Computed values

AgCaScF6 (P3, No. 143) / DD-RSH-CAM / theoretical lowest direct bandgap 8.847 eV
TiRhCu2Al8 (P422, No. 89) / optB88-vdW / formation enthalpy -0.27 eV per atom